Simulation summary

compound & system & functional & remark & gas-phase electronic contribution to ΔG‡ at 25 °C [kJ/mol] & continuum solvation contribution to the Gibbs energy of activation at 25 °C [kJ/mol] & zero-point vibrational energy (ZPVE) contribution to the Gibbs energy of activation at 25 °C [kJ/mol] & thermal enthalpy term in the activation free energy at 25 °C [kJ/mol] & activation entropy term −TΔS‡ at 25 °C [kJ/mol] \\
\hline
the aqueous cleavage of the Al-N bond of [Al(OH)3-NH2]⁻ (a cluster model of AlN in an alkali) by HF with H3O⁺ & 3 further explicit waters, etchant at 1 mol/L, its parts already together, a path on which the metal first binds the new group & ωB97M-V/SMD//B3LYP-D4 & this method missed its lab check; the metal has fewer neighbors than in many solids, so may react far more easily than its film; the metal may hold too few waters; ωB97M-V's barriers on metals are below measured ones & 8.3 & 35.8 & -11.3 & 2.0 & -6.8 \\
reaction of the SnO$_2$ model cluster Sn(OH)$_3$-OSn(OH)$_3$ with HF$_2$⁻ and NH$_4$⁺ in water that breaks the Sn–O bond & pathway with the new ligand coordinating to the metal first, 3 additional explicit waters, preformed etchant complex at 1 mol/L & ωB97M-V/SMD//B3LYP-D4 & this method missed its lab check; the metal has fewer neighbors than in many solids, so may react far more easily than its film; the metal may hold too few waters; ωB97M-V's barriers on metals are below measured ones; forms with a further bridge, which can be much lower, were left out & 40.9 & 14.4 & -1.2 & -1.7 & 1.8 \\
aqueous Si-O scission with the HF/H$_3$O⁺ pair as the etchant (SiF$_3$-OSi(OH)$_2$F cluster for SiO$_2$) & extra explicit H2O: 3, etchant: 1 mol/L, preassociated, mechanism: associative & ωB97M-V/SMD//B3LYP-D4 & this method missed its lab check & 9.1 & -52.1 & 21.5 & -3.7 & 66.3 \\
HCl attack on a Ge(OH)$_2$F-OSiH$_3$ cluster representing oxidized SiGe with Ge–O bond rupture in aqueous medium & extra explicit H2O: 3, etchant: 1 mol/L, preassociated, mechanism: associative & ωB97M-V/SMD//B3LYP-D4 & this method missed its lab check & -107.9 & 70.6 & 10.3 & 0.9 & 52.7 \\
aqueous-phase Si–H scission by HF$_2$⁻ in the Si(SiH$_3$)F$_2$-H cluster model of Si & microsolvated by 3 extra waters, 1 mol/L etchant, associative route & ωB97M-V/SMD//B3LYP-D4 & this method missed its lab check & 82.8 & -42.5 & -7.3 & -3.7 & 7.8 \\
Si–N bond cleavage by aqueous NH$_2$O⁻ in the silicon nitride cluster model Si(OH)$_3$-NH$_2$ & microsolvated by 3 extra waters, 1 mol/L etchant, associative route & ωB97M-V/SMD//B3LYP-D4 & this method missed its lab check; ωB97M-V's Si-N barriers are far below those from measured etch rates & 45.2 & -3.5 & -4.7 & -5.6 & 13.3 \\
the aqueous cleavage of the Si-C bond of SiF3-CH3 (a cluster model of a low-k organosilicate) by HF2⁻ & 1 further explicit water, etchant at 1 mol/L, associative path & ωB97M-V/SMD//B3LYP-D4 & this method missed its lab check; B3LYP-D4 and ωB97M-V disagree, so the saddle may be misplaced; with so few waters the separated reactants lie too high, so the etchant seems too reactive & 89.2 & -30.3 & 6.0 & -3.2 & 58.9 \\
Hf-O bond breaking by OH⁻(aq) in HfO$_2$ modeled as a Hf(OH)$_3$-OHf(OH)$_3$ cluster & microsolvated by 2 additional H2O, c(etchant) = 1 mol/L, bond hydrolysis & ωB97M-V/SMD//B3LYP-D4 & this method missed its lab check; the metal has fewer neighbors than in many solids, so may react far more easily than its film; the metal may hold too few waters; ωB97M-V's barriers on metals are below measured ones; forms with a further bridge, which can be much lower, were left out & 58.8 & -9.2 & 3.0 & -4.6 & 9.1 \\